Computed values

* TlMnICl2 in P21/m: r²SCAN+U+rVV10 shifted to the HSE06 gap E_onset (direct absorption, α = 1/μm) 4.23 eV, theoretical onset–gap separation (E_onset − E_gap) 0.12 eV, E_onset (direct absorption, α = 10/μm) 4.34 eV, direct-transition absorption coefficient α(589 nm) 0.00 per μm, ideal solar cell efficiency for a 0.5 μm thick absorber with direct absorption only 0.0 %
* Ba2Pd6GeB in R-3m: r²SCAN ε′(633 nm) 4.9, absorptive part ε_2 of the complex permittivity for 633 nm light 20